Computed values

- Al<sub>2</sub>CS (R3m): PBE+D4 hole effective mass m<sub>h</sub>* harmonically averaged over directions 0.483 mₑ
- ZnHgSiSe<sub>2</sub>S<sub>2</sub> (P-4), (110)-plane biaxial strain: +3%, cell clamped out of plane: PBE+D3(BJ) hole effective mass m<sub>h</sub>* harmonically averaged over directions 0.633 mₑ
- Pb<sub>2</sub>Cs<sub>2</sub>Cl<sub>3</sub>I<sub>3</sub> (P-4m2): DFT-r2SCAN hole effective mass m<sub>h</sub>* harmonically averaged over directions 0.181 mₑ
- Li2TaNbS6 (R3): DFT-PBE hole effective mass m<sub>h</sub>* harmonically averaged over directions 0.704 mₑ